DFT results

The reaction O-H* + HfCl4 → O-HfCl3* + HCl at a full inhibitor layer of bis(dimethylamino)dimethylsilane (bound by SiMe2(NMe2)2 + H* → SiC4H12N* + C2H7N; 2.0 per nm²), less one molecule per cell, on β-Si3N4(0001) with surface group densities of 6.0 nm⁻² (OH) and 6.0 nm⁻² (NH) (1.50 nm² supercell) was studied in r²SCAN+rVV10 (remark: not checked against measurements; from a constrained structure, not a true saddle; the slab has a lower form), where its transition-state energy relative to the separated reactants equals -0.19 eV, its ΔE‡ (from the adsorbed state) equals 1.46 eV and its ΔETS, inhibited minus uninhibited surface, each at its best site equals -0.29 eV.

the C + Rh system (two neutral atoms in free space) (for the lowest state found, signed by the polarity of the rhodium end) was studied in scalar-relativistic r²SCAN, where its dipole moment with the atoms 0.15 Å apart equals 0.57 D, its dipole moment with the atoms 0.2 Å apart equals 0.46 D, its dipole moment with the atoms 0.25 Å apart equals -1.34 D, its dipole moment with the atoms 0.3 Å apart equals 1.55 D, its dipole moment with the atoms 0.35 Å apart equals 0.78 D and its dipole moment with the atoms 0.4 Å apart equals -0.05 D.

phosphorus-doped 4H-SiC (P6_3mc) containing 3.0×10²¹ cm⁻³ of substitutional P_Si (6.25% of that sublattice) (neutral dopant in a periodic supercell, quasi-cubic site with 4 C neighbors, undoped r2SCAN lattice parameters, 3m site symmetry, without SOC) was studied in TASK on r²SCAN geometries (remark: not checked against measurements; another form is close in energy, and other methods may prefer it), where its electron Fermi energy (EF − Ec) with the donors replaced by host atoms and their electrons compensated by jellium equals 0.613 eV.

the decomposition of adsorbed SiH3OC(CH3)(CHC(CH3)(O)) to adsorbed SiH2OC(CH3)(CHC(CH3)(O)) and an adsorbed hydrogen atom on the silicon-terminated (011) surface of IrSi (indexed with b < a < c) was studied in harmonic transition-state theory on rev-vdW-DF2 (remark: this method missed its lab check on barriers; a lower, chelated state may have been missed; the saddle has no imaginary mode on a rigid slab; it probably has a faster way to split; the saddle is mainly another motion than the bond's breaking), where its lg(k_fwd/s⁻¹) at 200 °C equals 12.2, its lg(k_fwd/s⁻¹) at 300 °C equals 12.2 and its lg(k_fwd/s⁻¹) at 400 °C equals 12.2.

Within PBEsol ΔSCF on r²SCAN+rVV10 geometries, a C atom (in C7H5O2Ru; bonded to H, 2 C and Ru; one of 5 alike) of reacted RuCpEt(CO)2 (split into C7H5O2Ru (on Ru) and C2H5 (on Ru)) on (0001) face of ruthenium with 25% of its hcp hollows filled by oxygen in a 2×2 superstructure (θ = 0.99 nm⁻²) (remark: not checked against measurements; other products may be lower) is found to have a core-level C 1s binding-energy shift (relative to C bonded to H, 2 C and Ru in gaseous RuCpEt(CO)2, after adding the adsorbate-free surface's work function) of -0.83 eV.

Within r2SCAN meta-GGA, interstitial Co in 4H-SiC [P63mc] (net spin 2 μB at charge +1 and 1 μB at charge 0, in a metastable form at charge 0) (remark: one charge is never the lowest (negative U)) is found to have a mass-weighted displacement ΔQ between charge states +1 and 0 of 6.07 amu^½ Å and a largest single-atom relaxation between charge states +1 and 0 of 0.75 Å.

the Σ11 (441)/(-2-25)[1-10] asymmetric tilt grain boundary in CsCl-type RhAl was studied in r2SCAN meta-GGA (remark: not checked against measurements), where its work of separation equals 2.95 J m⁻².

An O atom (bonded to 2 In and 2 Zn at 1.94 to 2.27 Å) in amorphous In-Zn mixed oxide with a molar In-to-Zn ratio of 2:1 (melt-quench model no. 1, without defects) was studied in HSE06 on r²SCAN geometries (remark: such values missed their lab check; a learned potential made the glass), where its NQCC C_Q for ¹⁷O equals -0.90 MHz.